{"compound": "amorphous Ga-Zn-O with Ga:Zn = 1:1", "system": "O atom (bonded to 2 Ga and 1 Zn at 1.86 to 1.96 Å), defect-free, quenched sample 5", "method": "HSE06 on r2SCAN geometries", "remark": "such values missed their lab check; a learned potential made the glass; the sign means little, as η is near 1", "quadrupole coupling C_Q of ¹⁷O [MHz]": 3.43}
{"compound": "amorphous Ga-Zn oxide (Ga:Zn = 2:1)", "system": "O atom (bonded to 2 Ga and 1 Zn; 2.81 Å from the defect) at an O vacancy (charge +2; the missing O was bonded to 3 Ga; nearest metals Ga at 2.3 Å, Ga at 2.4 Å, Ga at 2.7 Å, Zn at 2.9 Å and Ga at 3.1 Å)", "method": "HSE06 on r2SCAN geometries", "remark": "such values missed their lab check; a learned potential made the glass; includes a lasting rearrangement of the glass; the sign means little, as η is near 1", "quadrupole coupling C_Q of ¹⁷O [MHz]": 3.49}
{"compound": "amorphous Ga-Zn-O with Ga:Zn = 5:1", "system": "O atom (bonded to 3 Ga; 2.99 Å from the defect) at interstitial H (charge -1; as a hydroxyl; nearest metals Ga at 2.4 Å, Ga at 2.6 Å, Zn at 2.6 Å, Ga at 2.7 Å and Zn at 2.9 Å)", "method": "HSE06 on r2SCAN geometries", "remark": "such values missed their lab check; a learned potential made the glass; metals trap two of the electrons; includes a lasting rearrangement of the glass", "quadrupole coupling C_Q of ¹⁷O [MHz]": 6.17}
{"compound": "amorphous In-Ga-Zn oxide (In:Ga:Zn = 2:3:1)", "system": "O atom (bonded to 2 In and 2 Ga at 1.91 to 2.26 Å), defect-free, quenched sample 4", "method": "r2SCAN meta-GGA", "remark": "such values missed their lab check; a learned potential made the glass", "quadrupole coupling C_Q of ¹⁷O [MHz]": 2.65, "field-gradient asymmetry η": 0.25}
{"compound": "amorphous In-Ga oxide (In:Ga = 1:2)", "system": "O atom (bonded to 2 In and 1 Ga at 1.89 to 2.13 Å), defect-free, quenched sample 5", "method": "HSE06 on r2SCAN geometries", "remark": "such values missed their lab check; a learned potential made the glass", "quadrupole coupling C_Q of ¹⁷O [MHz]": 4.52}
{"compound": "amorphous In-Ga-Zn oxide (In:Ga:Zn = 1:4:1)", "system": "O atom (bonded to 1 In, 1 Ga and 2 Zn; 3.48 Å from the defect) at interstitial H (charge -1; as a hydroxyl; nearest metals Ga at 2.3 Å, Zn at 2.6 Å, Ga at 2.6 Å, In at 2.8 Å and Zn at 2.9 Å)", "method": "HSE06 on r2SCAN geometries", "remark": "such values missed their lab check; a learned potential made the glass; metals trap two of the electrons, and in HSE06 such forms are almost never as stable as charge +1; includes a lasting rearrangement of the glass", "quadrupole coupling C_Q of ¹⁷O [MHz]": 1.99}
{"compound": "a-In–Ga–Zn–O with cation ratio In:Ga:Zn = 3:2:1", "system": "O atom (bonded to 2 In and 1 Ga; to 3 In and 1 Ga without the defect; 2.51 Å from the defect) at an O vacancy holding one H (charge -1; as H on metal; the missing O was bonded to 1 In, 1 Ga and 1 Zn; nearest metals In at 1.9 Å, Ga at 2.0 Å, Zn at 2.4 Å, In at 2.5 Å and Ga at 3.0 Å)", "method": "LAK on r2SCAN geometries", "remark": "such values missed their lab check; a learned potential made the glass; it may ionize in a larger cell; metals trap two of the electrons, and in HSE06 such forms are almost never as stable as charge +1; includes a lasting rearrangement of the glass", "quadrupole coupling C_Q of ¹⁷O [MHz]": 2.51}
{"compound": "amorphous In-Ga-O with In:Ga = 1:5", "system": "O atom (bonded to 1 In and 2 Ga; 3.20 Å from the defect) at interstitial H (charge -1; as a hydroxyl; nearest metals Ga at 2.6 Å, Ga at 2.7 Å, Ga at 2.8 Å, Ga at 2.9 Å and Ga at 3.0 Å)", "method": "HSE06 on r2SCAN geometries", "remark": "such values missed their lab check; a learned potential made the glass; metals trap two of the electrons, and in HSE06 such forms are almost never as stable as charge +1; includes a lasting rearrangement of the glass", "quadrupole coupling C_Q of ¹⁷O [MHz]": 6.26}